DFT results

Eu₃Bi₂S₆ (C2/m) by r²SCAN+rVV10 => volume 27.3 Å³ per atom
Pd₅Ag₂ZnSn₂ (R3̄m) by DFT (r2SCAN) => volume 16.3 Å³ per atom
NiTi₃Te₆ (P3̄1c) by DFT (r2SCAN) => volume 24.6 Å³ per atom
RhGeAs (Pmn2₁) by r²SCAN+rVV10 => volume 16.7 Å³ per atom